Simulation summary

We ran DFT (r2SCAN) on Co3Ni3Al5Ge (Cmm2) (on the lattice of Co3Ru3Al5Ge) and found that its average distance from each atom to its closest neighbor is 2.494 Å and its average distance from the Ni site to its 14 nearest neighbors is 2.701 Å.

When NiAl3 (P63/mmc) (on the lattice of IrAl3) is calculated with DFT (r2SCAN), the average distance from each atom to its closest neighbor is 2.492 Å and the average distance from the Ni site to its 11 nearest neighbors is 2.663 Å.

When CrLiKO4 (I-4) (+2% biaxial strain in the (001) plane, other dimensions held) is calculated with hybrid DFT (HSE06), the average distance from each atom to its closest neighbor is 1.856 Å, the d_min(O–first shell) is 1.632 Å and the first-shell O bond distance (max.) is 1.632 Å.

We ran DFT (PBEsol) on CoRh6Ni (I4/mmm) (on the lattice of CoRh6Pt) and found that its average distance from each atom to its closest neighbor is 2.660 Å and its average distance from the Ni site to its 12 nearest neighbors is 2.667 Å.

We ran DFT (PBEsol) on Fe4Co4N (I4/mmm) (+1.2% shear strain between [110] and [001]) and found that its average distance from each atom to its closest neighbor is 1.998 Å, its d_min(Co–first shell) is 1.837 Å and its first-shell Co bond distance (max.) is 3.159 Å.

When ZnCoBa2O2S2 (P3m1) (on the lattice of Sr2CoZnO2S2) is calculated with hybrid DFT (HSE06), the average distance from each atom to its closest neighbor is 2.129 Å.

We ran r2SCAN+D3(BJ) on TiHfSSe3 (Pm) (+4.5% shear strain between [010] and [100]) and found that its average distance from each atom to its closest neighbor is 2.518 Å, its d_min(Se–first shell) is 2.561 Å and its first-shell Se bond distance (max.) is 2.651 Å.

We ran DFT (r2SCAN) on NbSc2B6 (P6/mmm) (+1.8% shear strain between [11-20] and [1-100]) and found that its average distance from each atom to its closest neighbor is 2.010 Å, its d_min(B–first shell) is 1.771 Å and its first-shell B bond distance (max.) is 1.846 Å.

When GeSeS (P2/m) (on the lattice of PbSeS) is calculated with DFT (r2SCAN), the average distance from each atom to its closest neighbor is 2.496 Å and the average distance from the Ge site to its 6 nearest neighbors is 3.032 Å.

When Sc2PAlO6 (R3) (on the lattice of Sc2VAlO6) is calculated with DFT (r2SCAN), the average distance from each atom to its closest neighbor is 1.753 Å and the average distance from the P site to its 6 nearest neighbors is 2.127 Å.

We ran DFT (r2SCAN) on Sc2SbS (R-3m) (on the lattice of Sc2BiS) and found that its average distance from each atom to its closest neighbor is 2.748 Å and its average distance from the Sb site to its 6 nearest neighbors is 2.918 Å.

When beta-InSe (+2% biaxial strain in the (0001) plane, other dimensions held) is calculated with r2SCAN+D3(BJ), the average distance from each atom to its closest neighbor is 2.666 Å, the d_min(In–first shell) is 2.666 Å and the first-shell In bond distance (max.) is 2.798 Å.

When CrSi (P213) (+3% biaxial strain in the (110) plane, other dimensions held) is calculated with DFT (r2SCAN), the average distance from each atom to its closest neighbor is 2.321 Å, the d_min(Cr–first shell) is 2.308 Å and the first-shell Cr bond distance (max.) is 2.887 Å.

When Sc2KRbP2O (I4mm) (on the lattice of RbKSc2As2O) is calculated with DFT (r2SCAN), the average distance from each atom to its closest neighbor is 2.610 Å and the average distance from the P site to its 4 nearest neighbors is 2.781 Å.

We ran DFT (r2SCAN) on Hf3Rh2PdAl3 (P-62m) (-3% biaxial strain in the (0001) plane, other dimensions held) and found that its average distance from each atom to its closest neighbor is 2.587 Å, its d_min(Pd–first shell) is 2.483 Å and its first-shell Pd bond distance (max.) is 2.483 Å.

We ran DFT (PBEsol) on MoNbF6 (Fm-3m) (remark: doubtful) and found that its average distance from each atom to its closest neighbor is 2.028 Å and its average distance from the Nb site to its 6 nearest neighbors is 2.026 Å.